DFT results

We ran r2SCAN+rVV10 on Mg₂₀Sb₁₃ (P1̄) and found that its crystal elongation from the Wulff construction is 1.01, its flatness of the equilibrium crystal habit is 1.06, its dominant facet family's share of the equilibrium crystal shape (ECS) area is 24 %, its average surface energy of the equilibrium crystal shape is 0.49 J m⁻², its E_form (5 nm NP) is -0.299 eV atom⁻¹ and its sphericity of the Wulff shape is 0.88. We ran r²SCAN on IrScO₄ (P2₁/c) and found that its crystal elongation from the Wulff construction is 1.14, its flatness of the equilibrium crystal habit is 1.14, its dominant facet family's share of the equilibrium crystal shape (ECS) area is 22 %, its average surface energy of the equilibrium crystal shape is 1.40 J m⁻², its E_form (5 nm NP) is -1.929 eV atom⁻¹ and its sphericity of the Wulff shape is 0.92. We ran r²SCAN on ZnTlCsB₂O₅ (P2₁/c) and found that its crystal elongation from the Wulff construction is 3.29, its flatness of the equilibrium crystal habit is 1.09, its dominant facet family's share of the equilibrium crystal shape (ECS) area is 68 %, its average surface energy of the equilibrium crystal shape is 0.20 J m⁻², its E_form (5 nm NP) is -2.024 eV atom⁻¹ and its sphericity of the Wulff shape is 0.75. We ran rev-vdW-DF2 on SnTe (Cmcm) and found that its crystal elongation from the Wulff construction is 1.